clean Ru(0001), reaction EtSH → SEt* + H* (by S-H scission; EtSH = ethanethiol), 1.01 nm² cell
functional: rev-vdW-DF2//r2SCAN+rVV10
remark: not checked against measurements
adsorbed-product state energy with respect to the isolated reactants: -3.01 eV

surface reaction NH2N_ads → NH2_ads + N_ads on single-crystal Mo(321)
functional: rev-vdW-DF2
remark: not checked against measurements
reaction energy relative to isolated adsorbed species, without coadsorbate interactions: -2.34 eV